gaseous NbMe5⁺, doublet, cation of: pentamethylniobium by ωB97X-D3(BJ) -> shortest center-to-ligand Nb-C distance 2.079 angstrom, maximum centre-to-ligand Nb–C distance 2.863 angstrom, minimum C-Nb-C angle 77 deg, maximum C-Nb-C angle 180 deg